Calculated properties

At the r2SCAN level, cobalt replacing platinum (next to 6 Zn) in Zn5Pt5La2 [Pmmm, No. 47] (substitution level 1/10) shows a substitution energy of 2.17 eV. According to HSE06, potassium replacing calcium in monoclinic CaGe2O5 (substitution level 1/4) has a lattice constant a of 6.664 Å, a lattice constant b of 8.812 Å, a lattice constant c of 7.063 Å, a mean distance from the doped site to its 7 nearest neighbours of 2.606 Å and a change in volume per atom of 2.865 %.